Calculated properties

As4Se3 [R-3m] was studied in r2SCAN+rVV10, where its C<sub>11</sub> equals 124 GPa, its C<sub>12</sub> equals 33.7 GPa, its C<sub>13</sub> equals 28.0 GPa, its C<sub>33</sub> equals 27.2 GPa, its C<sub>44</sub> equals 24.4 GPa and its C<sub>14</sub> equals 14.1 GPa.
SrSn(PO4)2 [C2/m] was studied in r²SCAN, where its C<sub>11</sub> equals 107 GPa, its C<sub>12</sub> equals 50.4 GPa, its C<sub>13</sub> equals 26.8 GPa, its C<sub>22</sub> equals 224 GPa, its C<sub>23</sub> equals 64.6 GPa and its C<sub>33</sub> equals 132 GPa.
Within r2SCAN+U, AlWO<sub>4</sub> [Cmmm] is found to have a C<sub>44</sub> of 172 GPa, a C<sub>55</sub> of 129 GPa and a C<sub>66</sub> of 80.0 GPa.
Sr<sub>6</sub>YRh(BO<sub>3</sub>)<sub>6</sub> [R-3] was studied in r²SCAN, where its C<sub>11</sub> equals 139 GPa, its C<sub>12</sub> equals 51.0 GPa, its C<sub>13</sub> equals 66.5 GPa, its C<sub>33</sub> equals 203 GPa, its C<sub>44</sub> equals 51.2 GPa and its C<sub>14</sub> equals 0.1 GPa.
Within r²SCAN, BiCuO<sub>2</sub> [P6<sub>3</sub>/mmc] is found to have a C<sub>11</sub> of 141 GPa, a C<sub>12</sub> of 72.0 GPa, a C<sub>13</sub> of 96.9 GPa, a C<sub>33</sub> of 205 GPa and a C<sub>44</sub> of 8.2 GPa.
Within r2SCAN+rVV10, C22H16N2 [P-1] is found to have a C<sub>11</sub> of 25.4 GPa, a C<sub>12</sub> of 21.4 GPa, a C<sub>13</sub> of 11.1 GPa, a C<sub>22</sub> of 33.8 GPa, a C<sub>23</sub> of 9.5 GPa and a C<sub>33</sub> of 12.7 GPa.
Within r²SCAN, Zr<sub>3</sub>Ni<sub>2</sub>AuAl<sub>3</sub> [P-62m] is found to have a C<sub>11</sub> of 224 GPa, a C<sub>12</sub> of 81.6 GPa, a C<sub>13</sub> of 120 GPa, a C<sub>33</sub> of 206 GPa and a C<sub>44</sub> of 89.5 GPa.
Within r²SCAN, Zr<sub>2</sub>NiPdCu<sub>2</sub>Ga<sub>2</sub> [P-4m2] is found to have a C<sub>11</sub> of 209 GPa, a C<sub>12</sub> of 111 GPa, a C<sub>13</sub> of 141 GPa, a C<sub>33</sub> of 175 GPa, a C<sub>44</sub> of 50.6 GPa and a C<sub>66</sub> of 22.3 GPa.